DFT-PBEsol predicts that S substituted for Cu at the (211) twin boundary of θ-phase CuAl2 (one solute per 0.74 nm² of boundary area) (remark: not checked against measurements; the solute relaxes over 1 Å off that site) has a segregation energy from its most stable form, off the lattice sites beside an empty Cu site, in bulk CuAl2 (negative if bound) (most stable site) of -0.59 eV.